Computed values

Within r2SCAN meta-GGA, Ti8Co17Al7 [Fm-3m] is found to have a formation energy of -0.54 eV per atom.
Within r2SCAN meta-GGA, monoclinic CuNbO4 [P2/c] is found to have a formation energy of -1.87 eV per atom.
Within r2SCAN meta-GGA, orthorhombic Sc2ZrGe3 [Cmcm] is found to have a formation energy of -0.89 eV per atom.
orthorhombic RbScF4 [Cmc21] was studied in r2SCAN meta-GGA, where its formation energy equals -3.88 eV per atom.
Within r2SCAN meta-GGA, CaMn6Sn6 [P6/mmm] is found to have a formation energy of -0.16 eV per atom.
Within r2SCAN meta-GGA, Mg5Ag9 [Cm] (no spin) is found to have a formation energy of -0.14 eV per atom.
Within HSE06 hybrid DFT, orthorhombic bismuth tetroxide (BiO2) [Pnna] is found to have a formation energy of -0.91 eV per atom.
TaSe3 [P21/m] was studied in rev-vdW-DF2, where its formation energy equals -0.64 eV per atom.
Within r2SCAN meta-GGA, tetragonal NaLa(O2)2 [I41/amd] is found to have a formation energy of -1.92 eV per atom.
monoclinic CsIr2S4 [Pm] was studied in r2SCAN+rVV10, where its formation energy equals -0.68 eV per atom.
NiPt4Ga2 [Ibam] was studied in r2SCAN meta-GGA, where its formation energy equals -0.44 eV per atom.
Within r2SCAN meta-GGA, hexagonal Pb3CuSiSe4Br3 [P63] is found to have a formation energy of -0.71 eV per atom.
orthorhombic Sr4SiTeSe [I212121] was studied in r2SCANh, where its formation energy equals -1.41 eV per atom.
orthorhombic Zr4BN [Imma] was studied in r2SCAN meta-GGA, where its formation energy equals -0.91 eV per atom.
rhombohedral Ca3MgSnTe5 [R-3m] was studied in r2SCAN meta-GGA, where its formation energy equals -1.38 eV per atom.
orthorhombic Zr7N8 [Fmm2] was studied in r2SCAN meta-GGA, where its formation energy equals -1.84 eV per atom.